Calculated properties

complex of one oxygen vacancy and 2 fluorine atoms near the m-HfO2(001)/a-SiO2 interface, 1.5 Å into the monoclinic HfO2 from interface 1 by TASK (remark: one site in one model; shallow levels aren't counted) -> preferred charge state with EF at the top of the valence band of monoclinic HfO2 0.00 e, stable charge state for a Fermi level at the conduction band bottom of monoclinic HfO2 -1 e